Simulation summary

Co substituting for Ge in cristobalite-like GeSe2 in I-42d, No. 122 was studied in r2SCAN+rVV10, where its distance between Co and its nearest neighbor Se in the -2 charge state equals 2.37 Å and its Δr(Co) from the lattice site, q = -2 equals 0.01 Å.

Within DFT-HSE06, substitutional Co on the Mo site next to Se vacancy in freestanding 2H-MoSe2 monolayer (remark: such sites, shapes and spins missed their lab check) is found to have a shortest Co–Se interatomic distance at charge -2 of 2.23 Å and a Co Bader charge, charge state -2 of 0.38 e.